Computed values

| crystal | functional | remark | result |
|---|---|---|---|
| gas-phase reaction AlH2Me → AlH + CH4 | transition-state theory on r2SCAN-D4//PBE0-D3(BJ) | not checked against measurements | common logarithm of the unimolecular rate coefficient in the high-pressure limit (s⁻¹), 200 °C -18.5; common logarithm of the unimolecular rate coefficient in the high-pressure limit (s⁻¹), 300 °C -12.9; common logarithm of the unimolecular rate coefficient in the high-pressure limit (s⁻¹), 400 °C -8.9 |
| gas-phase reaction ZrCl3(OiPr) → ZrHCl3 + Me2CO | transition-state theory on PBE0-D3(BJ) | not checked against measurements; the saddle lies below the separated products; a structure keeps a stray imaginary mode | common logarithm of the unimolecular rate coefficient in the high-pressure limit (s⁻¹), 400 °C -1.7 |
| the gas-phase reaction GaMe2(iPr) → GaHMe2 + propene | transition-state theory on ωB97M-V//PBE0-D3(BJ) | not checked against measurements | common logarithm of the unimolecular rate coefficient in the high-pressure limit (s⁻¹), 300 °C -1.0; common logarithm of the unimolecular rate coefficient in the high-pressure limit (s⁻¹), 400 °C 1.1 |
| gas-phase reaction Mo(OMe)4 → MoH(OMe)3 + HCHO | transition-state theory on ωB97M(2)//PBE0-D3(BJ) | not checked against measurements; the saddle lies below the separated products; a ground state's spin is unsure; the products need a change of spin | common logarithm of the unimolecular rate coefficient in the high-pressure limit (s⁻¹), 200 °C 2.5 |
| gas-phase reaction GaH2Me → GaH + CH4 | transition-state theory on ωB97M-V//PBE0-D3(BJ) | not checked against measurements | common logarithm of the unimolecular rate coefficient in the high-pressure limit (s⁻¹), 200 °C -16.7; common logarithm of the unimolecular rate coefficient in the high-pressure limit (s⁻¹), 300 °C -11.4; common logarithm of the unimolecular rate coefficient in the high-pressure limit (s⁻¹), 400 °C -7.6 |
| the gas-phase reaction InH2(CF3) → InH + CHF3 | transition-state theory on CCSD(T)//PBE0-D3(BJ) | not checked against measurements | common logarithm of the unimolecular rate coefficient in the high-pressure limit (s⁻¹), 400 °C -2.6 |
| gas-phase reaction TaCl4(NMe2) → TaHCl4 + MeN=CH2 | transition-state theory on ωB97M-V//PBE0-D3(BJ) | not checked against measurements; the saddle lies below the separated products | common logarithm of the unimolecular rate coefficient in the high-pressure limit (s⁻¹), 400 °C -0.8 |